## MgTi2O5 (C2/c)
r2SCAN results
mass density: 3.96 g/cm3
ΔE vs. competing phases: 23 meV atom⁻¹
cohesive energy per atom: 6.41 eV/atom
expt.: MgTi2O5 (Cmcm): density 3.58 g/cm³

## CsScTe2 (R-3m)
r²SCAN+rVV10 results
mass density: 5.07 g/cm3
ΔE vs. competing phases: -34 meV atom⁻¹
cohesive energy per atom: 3.98 eV/atom

## Ge7Te8 (Fm-3m)
r²SCAN+rVV10 results
mass density: 6.36 g/cm3
ΔE vs. competing phases: 59 meV atom⁻¹
cohesive energy per atom: 3.24 eV/atom
DOS at the Fermi level: 0.38 per eV per atom

## Hg2ZrTe2 (R3m)
r²SCAN+rVV10 results
mass density: 8.51 g/cm3
ΔE vs. competing phases: 40 meV atom⁻¹
cohesive energy per atom: 3.09 eV/atom
DOS at the Fermi level: 0.37 per eV per atom

## tetragonal WSi2
r2SCAN results
mass density: 9.90 g/cm3
ΔE vs. competing phases: -101 meV atom⁻¹
cohesive energy per atom: 6.08 eV/atom
DOS at the Fermi level: 0.06 per eV per atom
expt.: density 9.9 g/cm³ (C11b)

## HgTe (Pnma)
r²SCAN+rVV10 results
mass density: 8.41 g/cm3
ΔE vs. competing phases: 71 meV atom⁻¹
cohesive energy per atom: 1.71 eV/atom
expt.: HgTe (F-43m): density 8.079 g/cm³ (single crystal, 290 K), cohesive energy 1.64 eV per atom

## Ba2TiNb2WO12 (P1)
r²SCAN+rVV10 results
mass density: 6.03 g/cm3
ΔE vs. competing phases: 25 meV atom⁻¹
cohesive energy per atom: 6.71 eV/atom

## TiTa3Al3 (P-6m2)
r2SCAN results
mass density: 9.64 g/cm3
ΔE vs. competing phases: 63 meV atom⁻¹
cohesive energy per atom: 5.91 eV/atom
DOS at the Fermi level: 0.73 per eV per atom

## LaCuAs (P63/mmc)
r²SCAN+rVV10 results
mass density: 7.24 g/cm3
ΔE vs. competing phases: 146 meV atom⁻¹
cohesive energy per atom: 4.88 eV/atom
DOS at the Fermi level: 0.78 per eV per atom

## AlHf4N3 (P63/mmc)
r2SCAN results
mass density: 11.94 g/cm3
ΔE vs. competing phases: 21 meV atom⁻¹
cohesive energy per atom: 6.97 eV/atom
DOS at the Fermi level: 0.23 per eV per atom

## In4Se3 (Pmma)
r2SCAN results
mass density: 5.20 g/cm3
ΔE vs. competing phases: 190 meV atom⁻¹
cohesive energy per atom: 2.85 eV/atom
DOS at the Fermi level: 0.01 per eV per atom

## Ca2Ge3O8 (C2/m)
r2SCAN results
mass density: 4.68 g/cm3
ΔE vs. competing phases: 18 meV atom⁻¹
cohesive energy per atom: 5.33 eV/atom

## LiZnGe (F-43m)
PBEsol results
mass density: 4.83 g/cm3
DOS at the Fermi level: 0.34 per eV per atom

## Rb2WO3(TeO3) (R3m)
r2SCAN results
mass density: 5.97 g/cm3
ΔE vs. competing phases: 73 meV atom⁻¹
cohesive energy per atom: 4.79 eV/atom

## LaScSb2 (R-3m)
r2SCAN results
mass density: 5.89 g/cm3
ΔE vs. competing phases: 31 meV atom⁻¹
cohesive energy per atom: 4.56 eV/atom
DOS at the Fermi level: 0.13 per eV per atom

## CaIr2Si2 (I4/mmm)
r2SCAN results
mass density: 9.58 g/cm3
ΔE vs. competing phases: -115 meV atom⁻¹
cohesive energy per atom: 6.16 eV/atom
DOS at the Fermi level: 0.25 per eV per atom

## NbAl2 (I4/mmm)
PBEsol results
mass density: 5.04 g/cm3
ΔE vs. competing phases: 280 meV atom⁻¹
DOS at the Fermi level: 0.70 per eV per atom

## La3AlCrTe7 (P63)
r2SCAN results
mass density: 5.99 g/cm3
ΔE vs. competing phases: 3 meV atom⁻¹
cohesive energy per atom: 4.26 eV/atom
DOS at the Fermi level: 0.11 per eV per atom

## BaCd2Sb2 (P-3m1)
r2SCAN results
mass density: 6.14 g/cm3
ΔE vs. competing phases: -64 meV atom⁻¹
cohesive energy per atom: 2.55 eV/atom

## BeAl2SiAs4 (I-4)
r2SCAN results
mass density: 3.89 g/cm3
ΔE vs. competing phases: 16 meV atom⁻¹
cohesive energy per atom: 3.83 eV/atom

## SrNd3Te4 (Pm-3m)
r2SCAN results
mass density: 6.46 g/cm3
ΔE vs. competing phases: 31 meV atom⁻¹
DOS at the Fermi level: 0.50 per eV per atom

## ZnIn3As3Te (R3m)
r²SCAN+rVV10 results
mass density: 5.62 g/cm3
cohesive energy per atom: 3.04 eV/atom

## perovskite MnVO3 (Pnma)
r²SCAN+U results
mass density: 5.11 g/cm3
ΔE vs. competing phases: 57 meV atom⁻¹

## RbBaP (P4/nmm)
r²SCAN+rVV10 results
mass density: 3.47 g/cm3
ΔE vs. competing phases: 83 meV atom⁻¹
cohesive energy per atom: 3.02 eV/atom

## Hf3TaV3C3Cl8 (P3m1)
r2SCAN results
mass density: 5.94 g/cm3
ΔE vs. competing phases: 53 meV atom⁻¹
cohesive energy per atom: 5.61 eV/atom
DOS at the Fermi level: 0.14 per eV per atom

## MnCoSi4 (I41/acd)
r2SCAN results
mass density: 5.06 g/cm3
ΔE vs. competing phases: 21 meV atom⁻¹
cohesive energy per atom: 4.74 eV/atom

## Na4NiO3 (Cc)
r²SCAN+U results
mass density: 2.86 g/cm3
ΔE vs. competing phases: 34 meV atom⁻¹

## KBaSb (P63/mmc)
r²SCAN+rVV10 results
mass density: 4.32 g/cm3
cohesive energy per atom: 3.01 eV/atom

## lithiated spinel LiTiO2
r2SCAN results
mass density: 3.97 g/cm3
ΔE vs. competing phases: 37 meV atom⁻¹
DOS at the Fermi level: 0.35 per eV per atom
expt.: LiTiO2 (Fm-3m): density 3.8 g/cm³ (powder, cubic, disordered Li and Ti)

## PrCuO2 (R-3m)
r²SCAN+rVV10 results
mass density: 5.60 g/cm3
ΔE vs. competing phases: 71 meV atom⁻¹

## Fe7GaTe8 (C2)
r2SCAN results
mass density: 5.70 g/cm3
ΔE vs. competing phases: 55 meV atom⁻¹
cohesive energy per atom: 3.47 eV/atom

## YAs (F-43m)
r2SCAN results
mass density: 4.05 g/cm3
cohesive energy per atom: 4.76 eV/atom
expt.: YAs (Fm-3m): density 5.59 g/cm³ (298 K), cohesive energy 1043 kJ/mol, or 5.405 eV per atom (heats of formation)